Calculated properties

DFT (r2SCAN) gives the (11-20) facet of Sn2Ag3Ni3 (space group R-3m, #166) (slab thickness = 8.7 Å) an electron work function of 4.52 eV. SOGGA gives the (11-20) surface of Co3PdNi2 (space group P3m1) (7.6 Å film) an electron work function of 4.46 eV. hybrid DFT (HSE06) predicts that a (101)-oriented film of Au4Rh (parent-cubic {531} orientation, with a thickness of about 10 Å) has an electron work function of 5.27 eV. r²SCAN+SOC predicts that the (101) facet of PtIrZr4 (space group P4/mcc, #124) (slab thickness = 8.4 Å) has an electron work function of 3.63 eV. DFT (r2SCAN) gives the (010) facet of Sn2In3Ni5 (space group Cmcm, #63) (slab thickness = 12.7 Å) an electron work function of 4.59 eV. DFT-PBEsol gives a (11-20) film of W2C (about 10 Å thick, with V for the outermost W) an electron work function of 3.32 eV. HSEsol predicts that the (001) facet of Ni2Nb (space group I4/mmm, #139) (slab thickness = 15.6 Å) has an electron work function of 5.36 eV. DFT (r2SCAN) gives the (10-10) surface of RhAl2 (space group P-62m) (12.3 Å film) an electron work function of 4.65 eV. DFT-PBEsol gives the (10-10) surface of ZrCu2Sn (space group P63/mmc) (3.7 Å film) an electron work function of 3.82 eV. DFT (r2SCAN) predicts that the (010) facet of Al3Cu2CoZrSc2 (space group Amm2, #38) (slab thickness = 22.6 Å) has an electron work function of 3.34 eV. hybrid DFT (HSE06) gives the (100) surface of SrCaAg (space group I4mm) (9.5 Å film) an electron work function of 3.02 eV. r²SCAN+SOC gives the (110) surface of PdAu4Ag4 (space group I4/mmm) (12.2 Å film) an electron work function of 4.60 eV. hybrid DFT (HSE06) predicts that the (110) facet of CoY3Te (space group P21/m, #11) (slab thickness = 10.4 Å) has an electron work function of 3.13 eV. hybrid DFT (HSE06) predicts that the (100) surface of V5GaAl2 (space group I4/mmm) (9.1 Å film) has an electron work function of 4.54 eV. DFT-PBEsol gives the (100) facet of NiTiHfSi2 (space group I-4m2, #119) (slab thickness = 3.8 Å) an electron work function of 3.58 eV. GAM gives the (001) facet of NiPdY4 (space group C2/c, #15) (slab thickness = 7.7 Å) an electron work function of 3.10 eV.